crystal, space group, system, theory, remark, result, observed
Ru2Si, Pnma, "(100) face, d_slab = 10.5 Å", r²SCAN, -, surface energy per unit area 2.65 J/m², -
In4AlGaSe6, -, free-standing 2D crystal, HSE06@PBE, doubtful, electron affinity (EA) 3.88 eV, -
Al5In3N8, Cm, -, RPBE, doubtful: it includes the strain energy of another functional's geometry, enthalpy of formation -0.60 eV per atom, -
Al4As3N, Pm-3m, -, r²SCAN, doubtful, DOS near EF (about ±0.4 eV) 0.244 states/eV per atom, -
ScCdInO4, R3m, "(11-20) face, d_slab = 5.1 Å", GGA-PBE, -, electron affinity (EA) 3.55 eV, -
In3Ga2As3Sb2, Cm, "neutral vacant In site (next to 1 As and 3 Sb), 30-atom supercell", r²SCAN+D4, -, maximum atom-resolved spin moment 0.122 μB, -
MgZnO2, I41/amd, "neutral Mg vacancy, 32-atom cell", GGA-PBEsol, "doubtful: the moment doesn't fit the electron count, so bands are partly filled on this k-mesh", total spin moment ms of the cell 0.999 μB; maximum atom-resolved spin moment 0.117 μB, -
TaNb2VO10, Pm, "O-site N (site 3 of 10), 10% N-doped", DFT-LDA, -, a 3.821 Å; b 3.813 Å; mean distance between the dopant and its 3 nearest neighbours 1.983 Å; relative variation of the volume per atom 0.500 %, -
SnGeSi2O8, C2, -, PBE+D3(BJ), doubtful: it includes the strain energy of another functional's geometry, enthalpy of mixing ΔH_mix from the C2221 end members SnSiO4 and GeSiO4 0.040 meV atom⁻¹, -
AlGa5Se3S3, -, free-standing 2D crystal, GGA-PBE, doubtful: the cell and its end members may not have kept one structure, ΔE_mix vs. isostructural 2D Al2SeS and 2D Ga2SeS 3.124 meV atom⁻¹, -
GaH3, Fd-3m, -, PET-OMAD-S (machine-learned potential), -, V/N 12.6 A^3/atom, -
CdHgMgTe3, Imm2, -, GGA-PBEsol, doubtful: it relaxed to a cell whose proportions differ from the given one's by over 8%, computed electronic band gap 0.58 eV, -
Hf2TiZrS8, P2/m, -, PBE+D3(BJ), -, calculated density 5.013 g/cm^3; average nearest-neighbor distance 2.498 Å; a 6.162 Å; b 3.559 Å; c-axis lattice parameter 11.37 Å; conventional-cell β 90.05 degrees, -
Ga3PAs2, P3m1, "(11-20) face, d_slab = 5.9 Å", GGA-PBE, doubtful: it includes the strain energy of another functional's geometry, surface energy per unit area 0.66 J/m², -
YScAl4N6, Cm, -, DFT-LDA, -, electron effective mass m* 0.40 m_0, -
LaIrSi3, I4mm, -, GGA-PBE, -, a 4.298 Å; c-axis lattice parameter 9.894 Å; calculated density 7.547 g/cm^3; average nearest-neighbor distance 2.549 Å; shortest nearest-neighbor distance 2.393 Å, "a = 4.278, c = 9.831 Å (BaNiSn3 type, powder x-ray diffraction)"
Fe4Te3S5, R3, -, GGA-PBEsol, doubtful: it includes the strain energy of another functional's geometry, enthalpy of formation -0.39 eV per atom, -
W2Se3S, Cm, -, DFT-LDA, -, computed min. direct gap 1.387 eV, -
Li6SbBi, R-3m, "Bi-site Ge, -0.5% biaxial strain in the (0001) plane (cubic {111}), 1 in 4 substituted", r²SCAN+rVV10, "doubtful: the moment doesn't fit the electron count, so bands are partly filled on this k-mesh", total spin moment ms of the cell 0.595 μB; maximum atom-resolved spin moment 0.097 μB, -
α-RbAlF4, P4/mbm, "(100) surface, 10.4 Å film", GGA-PBE, -, electron affinity (EA) 1.41 eV, -
IrCo3Si4, R3, "neutral vacant Ir site, 32-atom supercell", r²SCAN, -, mean radial displacement of the defect's first coordination shell (positive outward) -0.095 Å; displacement d_max of the most displaced host atom 0.171 Å, -
Li2ZnSi3, P3m1, "(11-20) surface, 6.1 Å film", GGA-PBE, -, average nearest-neighbor distance 2.502 Å; film thickness measured between the outermost atomic centers 4.463 Å; shortest nearest-neighbor distance 2.339 Å, -
W3Mo2, -, "(100) film, about 13 Å thick ({211} on the underlying cubic axes)", PBE+SOC, -, WF 4.34 eV, -
Mo2S3Se, P-3m1, "neutral vacant Mo site (next to 6 S), vs. pure elements, 36 atoms/cell", PBE+rVV10L, doubtful: it includes the strain energy of another functional's geometry, E_form 6.72 eV, -
Al2PAs, R3m, "Al-site Hg (next to 1 As and 3 P), +4.5% biaxial strain in the (0001) plane (cubic {111}), 1 in 14 substituted", GGA-PBEsol, -, a 4.119 Å; c-axis lattice parameter 18.87 Å; mean distance between the dopant and its 4 nearest neighbours 2.609 Å; relative variation of the volume per atom -0.061 %, -
tetragonal BaO2, I4/mmm, "(001) surface, 10.1 Å film", r²SCAN, -, average nearest-neighbor distance 1.887 Å; film thickness measured between the outermost atomic centers 8.357 Å; shortest nearest-neighbor distance 1.490 Å, -
WMo3S6Se2, P3m1, "Se-site P (next to 3 Mo), 16.7% P-doped", DFT-LDA, -, computed largest energy gap near the Fermi level 0.212 eV; computed E_LUMO − E_HOMO 0.000 eV, -
Nb2AlC MAX phase, -, "Nb-site W, on 1 of 16 sublattice sites", rev-vdW-DF2, -, DOS near EF (about ±0.4 eV) 0.370 states/eV per atom, -
černýite (Cu2CdSnS4), -, -, r²SCAN+rVV10, -, V/N 20.9 A^3/atom, -
ScGe2SbSe5, P3m1, "free-standing 2D crystal, 1 layer thick", r²SCAN, doubtful, ionisation energy 4.96 eV, -
GaAl4AsP4, I-4, -, GGA-PBE, doubtful: it includes the strain energy of another functional's geometry, enthalpy of formation -0.55 eV per atom, -
Li4Nb3Mn3Te2O16, Cm, "neutral Mn on the Li site (site 4 of 4), 28-atom supercell", PBEsol+U, not the ground state, total spin moment ms of the cell 20 μB; maximum atom-resolved spin moment 4.603 μB, -